Simulation summary

AuPuRbSe₃ (Cmcm, orthorhombic)
functional: r2SCAN+rVV10
computed E_gap: 0.17 eV

Mg3Ag4Al (R-3m)
functional: r²SCAN
stiffness matrix element C11: 147 GPa
stiffness matrix element C12: 54.6 GPa
stiffness matrix element C13: 39.4 GPa
stiffness matrix element C33: 161 GPa
stiffness matrix element C44: 30.4 GPa
stiffness matrix element C14: -21.2 GPa

Rh₃SnTi₂ (P-3m1, trigonal)
functional: r²SCAN
CIELAB lightness L*: 74
a*: 1
CIELAB yellow-blue coordinate b*: -3
chroma (C*_ab): 3

Mn₄P₂U (P4₂/mnm, tetragonal)
functional: r²SCAN
N(E_F): 0.70 per eV per atom

In2Ga3As3S3 (Pmm2)
functional: r2SCAN+rVV10
hydrostatic bulk modulus: 45.3 GPa

Ag₁₂Mg₃Zn (P4/mmm, tetragonal)
functional: r²SCAN
formation energy per atom: -0.10 eV per atom

F₅Mn₃O (C2/m, monoclinic)
functional: HSE
computed E_gap: 0.00 eV

CoLa₄Ni₃ (Pmm2, orthorhombic)
functional: r²SCAN
computed E_gap: 0.00 eV